Computed values

rhombohedral gallium fluoride(10-10) slab, t_film = 4.3 Å
functional: SevenNet-0 (machine-learned potential)
surface energy: 0.33 J/m^2

Hf4C3N (Pm-3m, No. 221)
functional: DFT-PBE
bulk elastic modulus: 249 GPa

NaLaOSe (R3m)
functional: DFT-PBE
remark: doubtful: the cell is unstable against strain in DFT
bulk elastic modulus: 40 GPa

MgAg2(001) slab (Cmcm, No. 63), t_film = 7.1 Å
functional: DFT-PBEsol
remark: doubtful: the k-mesh, or the interpolation on it, may be too coarse
work function Φ: 4.28 eV

Ti4Al2CN (P-3m1, No. 164), neutral missing Al atom (v_Al), pure-element reservoirs, 32-atom supercell
functional: PET-OMat-S (machine-learned potential)
defect formation energy: 2.65 eV

tetragonal LaOCl (P4/nmm), (100) surface, 4.1 Å film
functional: DFT-PBE
surface energy: 0.37 J/m^2

La3Al3N2O6 (Cm, No. 8), neutral missing Al atom (v_Al) (4-fold site), pure-element reservoirs, 28-atom supercell
functional: DFT-r2SCAN
remark: doubtful: it includes the strain energy of another functional's geometry
defect formation energy: 8.61 eV

In2PSb(11-20) slab (R3m, No. 160), t_film = 8.9 Å
functional: DFT-PBE
mean NN distance: 2.638 Å
extent of the slab's atomic coordinates along the surface normal: 7.786 Å
shortest nearest-neighbor distance: 2.554 Å

CuBiOTe(100) slab (P4/nmm, No. 129), t_film = 8.0 Å
functional: PBEsol+D3
remark: doubtful: it includes the strain energy of another functional's geometry
surface energy: 0.67 J/m^2

Si2CGe (Pmm2, No. 25)
functional: DFT-PBEsol
near-Fermi-level density of states (DOS, window half-width ≈ 0.4 eV): 0.126 states/eV per atom

Sn3GeO8 (P2/m, No. 10), neutral Ge-on-Sn antisite defect (Ge_Sn) (site 2 of 2), pure-element reservoirs, 24-atom supercell
functional: PBE+D3(BJ)
defect formation energy: 0.45 eV

GaAl2N3 (P3m1, No. 156), substitutional Zn on the Al site (Zn_Al) (site 3 of 4), 1/16 substitution
functional: DFT-PBE
remark: doubtful: it includes the strain energy of another functional's geometry
energy of substitution: 4.44 eV